ZrNCl, sheet / HSE06@PBE / electron affinity (EA) 4.16 eV
magnesium orthogermanate (space group P-3m1) / r2SCAN meta-GGA / bulk modulus B 120 GPa; vs measured: Mg2GeO4 (phase not stated): bulk modulus 179 GPa
InScAl2N4 (space group P2/m), uniaxially strained by +2.4% along [001] / r2SCAN meta-GGA / average volume per atom 10.3 Å^3/atom
α-zirconium nitride bromide / GW (G0W0 from PBE) / calculated band gap 2.88 eV
TiAlPbLaO6 (space group P4/nmm) / HSE06 hybrid DFT (remark: doubtful: it includes the strain energy of another functional's geometry) / energy relative to the ordered F-43m structure 7.755 meV per atom
ordered Sn0.2Si0.8C (space group R3m) / GFN1-xTB (tight binding) / average electron effective mass 0.47 m_0
B6N5P (space group R32) / TPSS (remark: doubtful: it includes the strain energy of another functional's geometry) / ΔH_f -0.79 eV atom⁻¹
WSnO3, freestanding sheet / DFT (PBEsol) / density of electronic states g(E) within roughly 0.2 eV on either side of the Fermi level 0.553 states/eV per atom